At the optB88-vdW level, Si2CGe (space group P-4m2) shows a density of states N(E) averaged over approximately EF ± 0.2 eV of 0.136 states/eV per atom.
According to LDA, Ti4VCrC4 (space group No. 12) has a density of states N(E) averaged over approximately EF ± 0.2 eV of 0.570 states/eV per atom.